{"compound": "amorphous tungsten-nickel-boron-phosphorus (33 at.% W, 25 at.% Ni, 17 at.% B and 25 at.% P)", "method": "DFT (r2SCAN)", "remark": "a learned potential made the glass; this method failed its lab check", "total thermal conductivity κ_tot at room temperature [W/(m·K)]": 3.76, "300 K electronic heat conductivity λe [W/(m·K)]": 3.32, "lattice component of the thermal conductivity at room temperature [W/(m·K)]": 0.45}